## low-density a-InGaZnO₄ (ρ = 4.75 g/cm³), O atom (neighbours Ga at 1.82 Å (which has 4 O), Zn at 1.90 Å (4 O), In at 2.10 Å (4 O); 3.04 Å from the defect) at an O vacancy (charge +1; the missing O was bonded to 1 In and 1 Ga; nearest metals Ga at 1.9 Å, In at 1.9 Å, In at 3.2 Å, Zn at 3.5 Å and Zn at 3.9 Å)
HSE06 on r²SCAN geometries results
remark: a learned potential made the glass; this form is never the stable one in HSE06
local s spin magnetization inside the PAW sphere: 0.005 electrons
α minus β p-electron population in the atom's PAW sphere: 0.066 electrons